1. a-InGaZnO₄ (low density, 4.75 g/cc), In atom (bonded to 5 O; 3.95 Å from the defect) at interstitial H (charge -1; as H on metal; nearest metals In at 1.9 Å, In at 2.1 Å, In at 2.8 Å, In at 2.8 Å and Zn at 2.9 Å): r2SCAN (remark: such values missed their lab check, which had only other elements; a learned potential made the glass; the structure isn't a minimum in HSE06; usually not the lowest form at this charge) ¹¹⁵In quadrupole coupling C_Q (eQV_zz/h) 215 MHz, quadrupolar asymmetry parameter ηQ 0.62